crystal, space group, theory, result
IrCo₃Al₄, #123, PBEsol, mean density of states in a window of roughly ±0.2 eV centred on E_F 0.466 states/eV per atom; VRH shear modulus G 119.0 GPa; E_Hill 299.4 GPa; stiffness matrix element C11 317.2 GPa; stiffness matrix element C12 165.6 GPa; stiffness matrix element C13 136.6 GPa
W₃VS₆Se₂, #156, HSEsol, magnetic moment per atom 0.08 μB per atom